Simulation summary

DFT-r2SCAN gives BaNi2Sn2 in P4/nmm a nearest-neighbour bond length d(Ni–Sn) of 2.59 Å and a nearest-neighbour bond length d(Ba–Ni) of 3.44 Å.

r2SCAN+rVV10 gives Sb2Y in Pnma a shortest Sb–Sb distance of 3.03 Å and a nearest-neighbour bond length d(Y–Sb) of 3.15 Å.

DFT-r2SCAN predicts that Mg4CuAg in I422 has a nearest-neighbour bond length d(Cu–Ag) of 2.71 Å and a nearest-neighbour bond length d(Mg–Cu) of 2.78 Å.

r2SCAN+U predicts that BaF8In2Ti in P2/m has a nearest-neighbour bond length d(Ti–F) of 1.84 Å, a nearest-neighbour bond length d(In–F) of 2.52 Å and a nearest-neighbour bond length d(Ba–F) of 2.66 Å.

DFT-r2SCAN predicts that Ir2Sc2Zn in Immm has a nearest-neighbour bond length d(Ir–Zn) of 2.54 Å and a nearest-neighbour bond length d(Sc–Ir) of 2.73 Å.

DFT-r2SCAN predicts that In4Lu5Ni2 in Pbam has a nearest-neighbour bond length d(Lu–Ni) of 2.67 Å, a nearest-neighbour bond length d(Ni–In) of 2.78 Å and a nearest-neighbour bond length d(Lu–In) of 3.08 Å.

DFT-r2SCAN gives CuRu5V4 in P4/mmm a nearest-neighbour bond length d(V–Ru) of 2.47 Å and a nearest-neighbour bond length d(Ru–Cu) of 2.60 Å.

r2SCAN+rVV10 predicts that ORb2S2Si in C2/m has a nearest-neighbour bond length d(Si–O) of 1.71 Å, a nearest-neighbour bond length d(Si–S) of 2.07 Å and a nearest-neighbour bond length d(Rb–S) of 3.27 Å.

DFT-r2SCAN predicts that LaNiPdSn2 in P4/nmm has a nearest-neighbour bond length d(Ni–Sn) of 2.55 Å, a nearest-neighbour bond length d(Pd–Sn) of 2.65 Å and a nearest-neighbour bond length d(La–Ni) of 3.36 Å.

DFT-r2SCAN predicts that ScHf2Ir9 in P4/mmm has a nearest-neighbour bond length d(Hf–Ir) of 2.78 Å, a shortest Ir–Ir distance of 2.78 Å and a nearest-neighbour bond length d(Sc–Ir) of 2.78 Å.

r2SCAN+rVV10 gives BiLa6P2S3 in C2/m a nearest-neighbour bond length d(La–S) of 2.92 Å, a nearest-neighbour bond length d(La–P) of 2.97 Å and a nearest-neighbour bond length d(La–Bi) of 3.15 Å.

DFT-r2SCAN gives AgH4Li3 in Pmn21 a nearest-neighbour bond length d(Ag–H) of 1.83 Å and a nearest-neighbour bond length d(Li–H) of 1.85 Å.

DFT-r2SCAN gives MnPdRhSc in F-43m a nearest-neighbour bond length d(Mn–Rh) of 2.74 Å, a nearest-neighbour bond length d(Sc–Pd) of 2.74 Å and a nearest-neighbour bond length d(Sc–Rh) of 2.74 Å.

DFT-r2SCAN predicts that Al9Y3Zn2 in Immm has a nearest-neighbour bond length d(Zn–Al) of 2.56 Å, a shortest Al–Al distance of 2.58 Å, a nearest-neighbour bond length d(Y–Zn) of 3.10 Å and a nearest-neighbour bond length d(Y–Al) of 3.12 Å.

DFT-r2SCAN predicts that SrSO4 (strontium sulfate) in Cmcm has a nearest-neighbour bond length d(S–O) of 1.48 Å and a nearest-neighbour bond length d(Sr–O) of 2.51 Å.

DFT-r2SCAN predicts that AlCrV6 in Pm-3 has a shortest V–V distance of 2.31 Å, a nearest-neighbour bond length d(V–Cr) of 2.64 Å and a nearest-neighbour bond length d(V–Al) of 2.67 Å.

r2SCAN+rVV10 predicts that C9H8N2O7 in Fdd2 has a nearest-neighbour bond length d(C–H) of 1.09 Å, a nearest-neighbour bond length d(C–O) of 1.19 Å and a nearest-neighbour bond length d(O–N) of 1.38 Å.

DFT-r2SCAN gives Cl2F4K2Se in I4/mmm a nearest-neighbour bond length d(Se–F) of 1.93 Å, a nearest-neighbour bond length d(Se–Cl) of 2.43 Å and a nearest-neighbour bond length d(K–F) of 3.15 Å.

DFT-r2SCAN predicts that Ca4CuPt2 in R-3m has a nearest-neighbour bond length d(Ca–Pt) of 2.98 Å and a nearest-neighbour bond length d(Ca–Cu) of 3.03 Å.

DFT-r2SCAN predicts that InPd2Sn2 in Pmmn has a nearest-neighbour bond length d(Pd–Sn) of 2.79 Å and a nearest-neighbour bond length d(Pd–In) of 2.81 Å.

r2SCAN+rVV10 gives Na3NpPu3S8 in R-3m a nearest-neighbour bond length d(Np–S) of 2.70 Å, a nearest-neighbour bond length d(Pu–S) of 2.80 Å and a nearest-neighbour bond length d(Na–S) of 2.92 Å.

DFT-r2SCAN predicts that BaGaIn2Mg in I-4m2 has a nearest-neighbour bond length d(In–Ga) of 2.88 Å, a nearest-neighbour bond length d(Mg–In) of 2.88 Å and a nearest-neighbour bond length d(Ba–In) of 3.66 Å.

r2SCAN+rVV10 predicts that Br5Cs3Pd in P4/mbm has a nearest-neighbour bond length d(Pd–Br) of 2.45 Å and a nearest-neighbour bond length d(Cs–Br) of 3.47 Å.

DFT-r2SCAN gives LaNiPd in P-6m2 a nearest-neighbour bond length d(Ni–Pd) of 2.46 Å and a nearest-neighbour bond length d(La–Ni) of 3.17 Å.